At the r2SCAN meta-GGA level, an interstitial Br atom in orthorhombic lanthanum indium oxide (Pnma, orthorhombic) (remark: with one O atom pushed out of its site) shows a V(host + one Br atom) − V(host) of 27.6 Å3.